Calculated properties

At the r2SCAN+rVV10 level, cesium palladium telluride (CsPdTe₂) in C2/m, no. 12 (temperature: 300) shows a max. principal κL (300 K, BTE, r2SCAN) of 0.52 W/(m·K), a lattice contribution to the thermal conductivity at 300 K (directional average, single isotope per element, r2SCAN + BTE) of 0.39 W/(m·K), a four-phonon contribution to the total scattering rate of heat-carrying phonons at 300 K (BTE, r2SCAN) of 14 % and a mean free path above which phonons carry half of the heat at 300 K (Boltzmann transport, r²SCAN) of 9.2 nm.
At the r2SCAN, of the electrons alone, at long wavelengths level, sodium titanium oxide (Na₂TiO₃) in C2/m, no. 12 shows a refractive index (RI) of 1.896 and a Δn of 0.361.
According to DFT (r2SCAN), LiCu₃Be₂ intermetallic in P4/mmm, no. 123 has a magnetization M of 0.00 μB per atom.
According to DFT (PBEsol), TiB in Cmcm has a ρph(300 K) along the most conductive axis of 8.48 uOhm cm, a ratio of the largest to the smallest principal resistivity of 2.93, a phonon contribution to the electrical resistivity at 77 K (Ziman formula) of 0.64 uOhm cm, a phonon-limited (1/ρ)(dρ/dT) at T = 300 K of 0.47 % per K, a τ_Drude(300 K) of 16.1 fs and a ħω_p (PBEsol) of 4.60 eV.
According to r2SCAN+rVV10, Ca3UN4 in Cmmm has a density ρ of 5.87 g/cm³, an energy above the convex hull of competing phases of 24 meV atom⁻¹ and a cohesive energy of 5.52 eV atom⁻¹.
At the r2SCAN+rVV10 level, chalcopyrite SnZnP₂ shows a larger of the average electron and hole effective masses of 0.40 m₀.
According to r2SCAN+rVV10, ZrTiCu intermetallic in I4mm, no. 107 (element: Cu) has a principal component of the electric field gradient at the copper nucleus of -3.96 10²¹ V/m², an EFG asymmetry parameter η at Cu of 0.00, a ⁶³Cu quadrupole coupling constant of 21.09 MHz and a ν_NQR(⁶³Cu) of 10.54 MHz.
According to r2SCAN with the coupling to phonons, CsCl-type TlLi has an electronic specific heat coefficient γ calculated with r2SCAN of 2.81 mJ/(mol K²).
According to DFT (r2SCAN), sodium cadmium phosphide (NaCdP) in Pnma, no. 62 has a density ρ of 4.41 g/cm³, an energy above the convex hull of competing phases of -96 meV atom⁻¹ and a cohesive energy of 2.30 eV atom⁻¹.
According to DFT (r2SCAN), La₂Ge₂Br in I4₁/amd, no. 141 has a theoretical E_gap of 0.00 eV.
According to r2SCAN+rVV10, LaSeBr in Pnma, no. 62 (temperature: 300) has a four-phonon contribution to the total scattering rate of heat-carrying phonons at 300 K (BTE, r2SCAN) of 19 % and a mean free path above which phonons carry half of the heat at 300 K (Boltzmann transport, r²SCAN) of 1.9 nm.
At the hybrid DFT (HSE06) level, 2H-WTe₂ shows a theoretical Eg^dir of 1.36 eV.
According to DFT (r2SCAN), NiSn₂ intermetallic in I4/mcm, no. 140 has an average volume per atom of 18.8 A^3/atom.
At the r2SCAN+rVV10 level, potassium indium carbide (KInC₄) in P6/mmm, no. 191 shows a magnetization M of 0.00 μB per atom.
At the r2SCAN+rVV10 level, CuGa3P2S2 in P-4m2 shows a magnetization M of 0.00 μB per atom.
According to r2SCAN+rVV10, actinium bismuth bromide (AcBiBr₆) in P6̄, no. 174 has a theoretical E_gap of 2.66 eV.
At the hybrid DFT (HSE06) level, NaNO₃ in R32, no. 155 shows a theoretical E_gap of 4.97 eV.
At the DFT (r2SCAN) level, LaNi5Sb3 in Pmm2 shows a highest zone-centre vibrational wavenumber excluding the longitudinal-optical (LO) shift of 249 cm-1, a lowest optical phonon frequency of 74 cm-1 and an in-phase vibration frequency of La and its periodic replicas of 86 cm-1.
At the DFT (r2SCAN) level, Ba2SmTaO6 in Pn-3 (remark: without LO-TO splitting) shows a highest-frequency Γ mode without LO–TO splitting of 818 cm-1.
According to r2SCAN+rVV10, La₂Si₃B in Imm2, no. 44 has an E_form of -0.61 eV atom⁻¹.
At the PET-MAD, harmonic (on a structure that the potential relaxed and DFT didn't) level, YMo2B6 in Immm (element: Y) shows a minimum optical mode frequency at Γ from a machine-learning force field (MLFF, imaginary modes negative) of 98 cm-1, a highest Γ-point phonon frequency without LO-TO splitting (machine-learning potential) of 869 cm-1, a phonon ω_min over cell-doubling q (ML potential, < 0 if imaginary) of 68 cm-1, a frequency of the most unstable phonon mode with a machine-learned interatomic potential (negative, or 0 if all modes are stable) of 0 cm-1, a highest phonon wavenumber calculated with a machine-learning force field of 869 cm-1 and a ⟨ωph⟩ (ML potential) of 442 cm-1.
At the Boltzmann equation in PET-MAD, on a structure that the potential relaxed and DFT didn't level, Li3SrCuN2 in Pmmm (temperature: 300) shows a relative coherence contribution to the lattice thermal conductivity at 300 K (BTE, machine-learned potential) of 6 %, a relative weight of the four-phonon channel in the scattering of phonons that carry heat, from MLIP-based Boltzmann transport at 300 K of 9 % and a mean free path above which phonons carry half of the heat at 300 K (Boltzmann transport, machine-learned potential) of 13.5 nm.
According to r2SCAN+rVV10, KBaP in F-43m has a largest principal effective mass of holes of 1.71 m₀, an energy separation to the next band at the valence band maximum of 0.00 eV, a minimum interband spacing to the next-higher band over near-edge electron states of 1.25 eV, a smallest energy separation to the next band among states near the valence band maximum of 0.00 eV and a p-type Fermi surface complexity factor Nv*K* of 12.5.
According to r2SCAN, from the Fermi surface, Y₂Cu₂In intermetallic in P4/mbm, no. 127 has an average plasma frequency of 3.92 eV.
At the hybrid DFT (HSE06) level, SbSCl in Pna21 shows a theoretical Eg^dir of 2.57 eV.
According to DFT (r2SCAN), AgBe2Zn2P3 in R-3m has an average volume per atom of 16.3 A^3/atom.
According to Boltzmann equation in PET-MAD, on a structure that the potential relaxed and DFT didn't, IrAsTe in P2₁3, no. 198 (temperature: 300) has a relative coherence contribution to the lattice thermal conductivity at 300 K (BTE, machine-learned potential) of 0.0 %, a relative weight of the four-phonon channel in the scattering of phonons that carry heat, from MLIP-based Boltzmann transport at 300 K of 2 % and a mean free path above which phonons carry half of the heat at 300 K (Boltzmann transport, machine-learned potential) of 112.7 nm.
According to Boltzmann equation in PET-MAD (on a structure that the potential relaxed and DFT didn't), RaZrO3 in Pm-3m (temperature: 300) has a mean free path above which phonons carry half of the heat at 300 K (Boltzmann transport, machine-learned potential) of 5.9 nm.
According to PBE, for the best-conducting or the mean polarisation, CaPd₄In₃ intermetallic in Im3̄m, no. 229 (wavelength: 633, thickness: 10) has a lowest plasmon excitation energy (polarization-averaged or polarized along the best-conducting direction) of 11.14 eV.
At the r2SCAN+rVV10 level, lutetium germanide (LuGe₃) in Cmcm, no. 63 shows a solar-weighted absorptance of a planar surface of 33 %, a localized surface plasmon resonance quality factor −ε1/ε2 at 633 nm of 0.38 and a reflectance R at λ = 633 nm of 67 %.
According to hybrid DFT (HSE06), CdGeN₂ in I4̄2d, no. 122 has a magnetization M of 0.00 μB per atom.
At the DFT (r2SCAN) level, KNaV2O6 in R-3 shows a total (electronic + ionic) dielectric constant of 19.2.